Simulation summary

Within PBEsol, monoclinic Ba<sub>4</sub>Zn<sub>2</sub>BiSb<sub>3</sub> (Cm) is found to have an energy of mixing from Ba2ZnBi2 and Ba2ZnSb2 in the Cmc21 structure of 0.031 meV/atom.